First-principles data

DFT-r2SCAN gives Fe3Pt4Ag intermetallic [P4/mmm] a net magnetic moment μ of 1.38 μ_B/atom.

r2SCAN shifted to the HSE06 gap predicts that Li3SbS4 [Pmn21] has an optical absorption edge at 1 μm⁻¹ (direct transitions only) of 3.50 eV, a computed absorption onset relative to the band gap of 0.15 eV, an optical absorption edge at 10 μm⁻¹ (direct transitions only) of 3.69 eV, a direct absorption coefficient at 589 nm of 0.00 per μm and an ideal PCE at 0.5 μm absorber thickness (direct transitions only) of 1.2 %.

r2SCAN+U predicts that CrO5P [P-1] has a bulk/shear modulus ratio of 1.42, a v_l of 5.52 km/s, a shear wave velocity of 3.33 km/s, a mean sound velocity v_m of 3.68 km/s, a Θ_D of 481 K and a minimal lattice thermal conductivity (k_min) of 1.3 W/mK.

r2SCAN+rVV10 predicts that C14H14S2 [P2_1/c] has a d_NN(C–H) of 1.08 angstrom, a smallest carbon–carbon separation d_min of 1.39 angstrom and a d_NN(C–S) of 1.76 angstrom.

r2SCAN+rVV10 predicts that BiLa6As2S3 [C2/m] has an absolute value of eQV_zz/h at the arsenic nucleus of 10.1 MHz and a highest pure quadrupole resonance frequency of arsenic of 5.08 MHz.

r2SCAN+U predicts that AcCrPuO6 (actinium chromium plutonium oxide) [P-31c] has an enthalpy of formation of -2.91 eV/atom.

DFT-r2SCAN predicts that Ti2MoS4 [C2/m] has a net magnetic moment μ of 0.00 μ_B/atom.

DFT-r2SCAN gives BaInSn intermetallic [P6_3/mmc] a real permittivity ε′ at 633 nm of 6.2 and an ε_2 at 633 nm of 25.

DFT-r2SCAN predicts that MgCuIn intermetallic [P-62m] has a n(Cu 3d) per atom summed over filled states of 9.8, a Cu 3d-band center vs. E_F (occupied states) of -3.30 eV, a n(In 5s) per atom summed over filled states of 1.4, an In 5s-band center vs. E_F (occupied states) of -5.80 eV, a n(In 5p) per atom summed over filled states of 3.0 and an In 5p-band center vs. E_F (occupied states) of -3.17 eV.

DFT-r2SCAN predicts that Pd5Zn2 [C2/c] has an electronic DOS at the Fermi energy of 0.38 per eV per atom.

DFT-r2SCAN predicts that Y2ScAgC (yttrium scandium silver carbide) [P4/mmm] has an average interband ε₂ between 800 and 2500 nm of 16.

r2SCAN+rVV10 gives C15H13FN2O [P2_1] an enthalpy of formation of -0.14 eV/atom.

r2SCAN+rVV10 predicts that MgSn3Br8 (magnesium tin bromide) [C222] has an average electron effective mass of 0.30 mₑ.

r2SCAN+U gives ZnCo4O8 [C2/m] a largest sphere-integrated spin magnetisation of 1.00 μ_B, a mean spin-splitting energy over the uppermost 1 eV of the occupied bands of 0.044 eV, an avg. spin splitting (CBM to CBM + 1 eV) of 0.054 eV and a relative energy of the lowest-lying non-altermagnetic spin structure (lowest altermagnet taken as zero) of -0.2 meV per magnetic atom.

r2SCAN+rVV10 shifted to the HSE06 gap predicts that MgBaGeSe4 [P2_1/m] has a static index of refraction (electronic only) of 2.42, an electronic contribution to the dielectric constant of 5.87, a n at 589 nm of 2.59, a long-wavelength birefringence of 0.079, a birefringence at 589 nm of 0.058 and an optical absorption edge at 1 μm⁻¹ (direct transitions only) of 2.42 eV.

r2SCAN+rVV10 predicts that Sn2TaSe6 (tin tantalum selenide) [C2/m] has a reflectance at 450 nm of 31 %, a reflectance at 550 nm of 33 %, a reflectance at 633 nm of 38 % and a reflectance at 650 nm of 38 %.

DFT-r2SCAN gives Y2MnB6 (yttrium manganese boride) [Pbam] an EFG V_zz (Mn) of 6.03 ×10²¹ V/m², a η of the EFG at Mn of 0.68, an absolute value of eQV_zz/h at the manganese nucleus of 48.1 MHz and a highest pure quadrupole resonance frequency of manganese of 13.4 MHz.

r2SCAN + SOC predicts that ScAs3S6 [P2_1/m] has a spin-orbit-induced spin splitting in the valence band of 0.00 meV, a valence-band spin-splitting strength α_v of 0.00 eV Å, a spin splitting of the conduction band of 0.00 meV and a linear spin-splitting coefficient of the conduction band of 0.00 eV Å.

r2SCAN+rVV10 gives K2PdAs2 (potassium palladium arsenide) [Cmcm] a bulk modulus B_0 of 26 GPa.

DFT-r2SCAN gives Mg2SeO3F2 [Pnma] a bulk modulus B_0 of 78 GPa.

DFT-r2SCAN gives Hf2RhPd5 [Pbam] a real permittivity ε′ at 633 nm of 29 and an ε_2 at 633 nm of 26.

DFT-r2SCAN predicts that Mg4CuZn2 intermetallic [R-3m] has a reflectance at 450 nm of 77 %, a reflectance at 550 nm of 79 %, a reflectance at 633 nm of 73 % and a reflectance at 650 nm of 71 %.

r2SCAN shifted to the HSE06 gap predicts that SrGa4O7 [C2/c] has a static index of refraction (electronic only) of 1.71, an electronic contribution to the dielectric constant of 2.94, a n at 589 nm of 1.74, a long-wavelength birefringence of 0.023, a birefringence at 589 nm of 0.025 and a reciprocal dispersive power of 42.

DFT-r2SCAN gives CaMg3Ni8 intermetallic [R3m] a n(Ni 3d) per atom summed over filled states of 9.0 and a Ni 3d-band center vs. E_F (occupied states) of -1.85 eV.